C$_{6}$H$_{6}$NNaO$_{3}$S (#14), vacant C site, site 4e at 0.42 0.5 0.81, in equilibrium with the phases into which the crystal would decompose / r²SCAN+rVV10 with HSE06 band edges (remark: further charges may be stable) / defect formation energy at mid-gap: 0.75 eV
PbCl2-type BaBrCl (Pnma), (100) surface, ending in Cl over Br / r²SCAN+rVV10 / outward displacement of the outermost Cl atoms relative to the slab centre: -0.28 Å